First-principles data

Si/Ti-terminated Ti5Si3(0001) with one Ti atom 0.2 Å below the surface replaced by As; BEEF-vdW on rescaled rev-vdW-DF2 geometries (remark: the same calculation in rev-vdW-DF2 missed its lab check on pure metals; a whole plane shifted sideways, so it may depend on the slab's size); E_subst for As replacing Ti, with μ(As) = E(AsH3, gas) − (3/2)E(H2, gas) and μ(Ti) = E(solid Ti) per atom -0.60 eV; segregation energy E_seg with respect to the same type of site at a depth of 5.1 Å (negative if this site is favoured) -1.87 eV
excess oxygen atom in a-Cu50Ta50, single cell, most stable site, neighbours Ta 2.08, 2.16, 2.20, 2.20, 2.21 Å, no ZPE; RPBE on rescaled r2SCAN geometries (remark: not checked against measurements; the glass itself settled at a site, which makes this unsure; a most stable site has a host atom moved to another place, and a lower one may have been missed; a learned potential made the glass); incorporation energy per atom at the most stable site (triplet O2 gas reference) -3.57 eV
ordered Hf0.5Zr0.5O2 [Pc], (Y(Zr) + La(Hf)) complex, atomically ordered alloy, global-minimum geometry for each charge state q; DD-r2SCAN (remark: not checked against measurements); lowest principal value of the force dipole tensor at defect charge q = 0 (positive when it dilates the crystal) 24.2 eV; intermediate eigenvalue of the elastic dipole tensor in charge state 0 (positive for lattice expansion) 28.4 eV; highest principal component of the elastic dipole tensor, P_max (charge state 0, positive for expansion of the host) 35.0 eV
O vacancy with added NH near the interface of amorphous Al2O3 on amorphous InGaZnO4, in the amorphous InGaZnO4, 0.2 Å away from interface 1; HISS (remark: one site in one model; a lower structure may be missing; the passivant doesn't stay bonded at the defect; includes a wider rearrangement of the stack; an unsure charge correction; not checked against measurements); binding energy relative to an isolated NH radical (positive if bound) with the Fermi level at the valence band maximum of amorphous InGaZnO4 10.81 eV; NH binding energy Eb (vs. free radical, positive = bound, EF at a-InGaZnO4 midgap) 3.75 eV
polar orthorhombic (Pca21) HfO2 with Y on 6.25% of the cation sites and compensating vacancies on 1.56% of the O sites, clamped to the polar phase's (001) plane at -3% biaxial strain, in its own lowest orientation, one quasi-random Hf30Y2O63 cell; r2SCAN+rVV10 (remark: not checked against measurements); relative energy with respect to the ferroelectric Pca2_1 film -63.6 meV per formula unit
amorphous-phase Ga2O3, Ga atom (with a share of the trapped electrons; neighbours O at 1.92, 2.03, 2.10 and 2.14 Å; nearest metal Ga at 2.52 Å; 2.58 Å from the defect) at an O vacancy holding one H (charge -1; as H on metal; the missing O was bonded to 3 Ga; nearest metals Ga at 2.0 Å, Ga at 2.0 Å, Ga at 2.6 Å, Ga at 2.7 Å and Ga at 3.0 Å); DFT-r2SCAN (remark: a learned potential made the glass; metals trap two of the electrons); defect-induced increase in the s-electron population of the atom's sphere 0.10
4-atom Sn cluster on θ-TaN(0001) terminated by one monolayer of NH in the next N positions, energetically preferred 3D or upright adsorption geometry; DFT-PBEsol (remark: an idealized termination); min. d(Sn–Sn), intracluster 2.79 Å; d_min(N_surf) 2.32 Å; cluster charge by Bader (QTAIM) partitioning 0.13 e; Σm_Hirshfeld over the cluster atoms (spin only) 0.0 μ_B; adhesion energy from a single-point free-cluster reference at the supported geometry (positive if bound) 0.78 eV
aqueous cleavage of the Ge-N bond of Ge(OH)3-NHGeH3 (a cluster model of germanium oxynitride) by H2O2 (keeping its O-O bond), 3 additional explicit water molecules, 1 M etchant, associative mechanism; LC-ωPBE-D3(BJ)/SMD//B3LYP-D4 (remark: this method missed its lab check); activation free energy at 25 °C (largest rise from the reactants or any earlier minimum) 52.6 kJ/mol; base-10 logarithm of the per-bond Eyring rate in s⁻¹ at 25 °C and an etchant concentration of 1 mol L⁻¹ 3.6
Ni(CO)4* → Ni(CO)3* + CO* on NiSi2(111) with Si termination and a CH3 precoverage of 5.2 per nm², slab area 1.15 × 10⁻¹⁴ cm² per cell; r2SCAN+rVV10//rev-vdW-DF2 (remark: the same calculation in rev-vdW-DF2 missed its lab check on clean surfaces' barriers; any barrier to entering the layer is left out); transition-state energy relative to the gas-phase reactant -0.06 eV
indium zinc oxide (amorphous, 1 In per 3 Zn), O atom (bonded to 1 In and 2 Zn; 3.21 Å from the defect) at interstitial H (charge +1; as a hydroxyl; nearest metals Zn at 2.3 Å, Zn at 2.4 Å, In at 2.6 Å, In at 2.8 Å and In at 2.9 Å); DFT-r2SCAN (remark: not checked against measurements; a learned potential made the glass; without the cell's charged background, about 0.2 eV higher per unit of positive charge; with the core hole its sign may differ); initial-state contribution to the O 1s binding energy shift from the average over O atoms in the defect-free film -0.04 eV; initial-state contribution to the O 1s binding energy shift, referenced to the same atom with no defect present 0.24 eV
SiH2Cl2* ⟶ SiHCl2* + H* on a 6.3 nm⁻² Cl-precovered, Si-terminated PtSi(011) surface (b < a < c), slab area 1.58 × 10⁻¹⁴ cm² per cell; rev-vdW-DF2 (remark: this method missed its lab check on clean surfaces' barriers; the surface itself rearranges; it binds differently on the clean surface); ΔEa,app (covered − clean), with gas-phase reference states 0.70 eV
clean (111) surface of palladium, Cl atom (in ClSi; bonded to Si) of reacted Si2Cl6 (split into Cl3Si (on Pd), 2 × Cl (on Pd) and ClSi (on Pd)), surface coverage 0.95 nm⁻²; RPBE ΔSCF on r2SCAN+rVV10 geometries (remark: not checked against measurements; other products may be lower); BE(Cl 2p3/2) + Φ(adsorbate-free surface) − BE(Cl 2p3/2, Cl bonded to Si in Si2Cl6 gas) -2.17 eV
gas-phase silylation SiH(N(CH3)2)3 + Si2H6 → CH3N(CH3)SiH(SiH3)N(CH3)CH3 + SiH3N(CH3)2; r2SCAN-D4//ωB97X-D3(BJ) (remark: not checked against measurements); H(products) − H(reactants) at 298 K 34.9 kJ/mol
Si-O bond-breaking step in wet etching of SiO2 (modeled by the SiF3-OSi(OH)3 cluster) by liquid water, microsolvated by 6 additional waters, in pure water, associative channel; ωB97M-V/SMD//B3LYP-D4 (remark: this method missed its lab check; the vibrations don't confirm a saddle); electronic energy change from the isolated reactants to the fourth TS (cleavage of the silicon–oxygen bond) -42.3 kJ/mol
aqueous conversion of [Ge(C2H4O2)(OH)(H2O)]⁺ (distorted trigonal pyramidal, singlet, ligand bound by 1 carboxyl O, protonated at carboxyl O) to [Ge(C2H3O2)(H2O)2]⁺ (trigonal pyramidal, singlet, ligand bound by 1 carboxyl O), balanced by liquid water; ligand, in any protonation state: acetate; ωB97M-V/SMD//B3LYP-D4 with no outer waters (remark: not checked against measurements); standard Gibbs free energy change at 25 °C 10.6 kJ/mol
InP (F-43m) with Sc on 1.56% of the In sites (3.1×10²⁰ cm⁻³), periodic array of neutral dopants, at the undoped r2SCAN+rVV10 lattice, no spin-orbit coupling; LAK on r2SCAN geometries (remark: the same calculation in HSE06 missed its lab check); theoretical bandgap shift upon doping, measured between the host-like band edges 0.058 eV